Task: estimate the PBE+D3 result for GaAlAsP (space group Pmm2, #25) (superlattice with 2/2 periodicity) (remark: doubtful).
Answer: CBM effective mass 0.21 m0

Task: estimate the PBE+D3(BJ) result for a nanosheet of PtSSe (remark: doubtful).
Answer: ionization energy 6.32 eV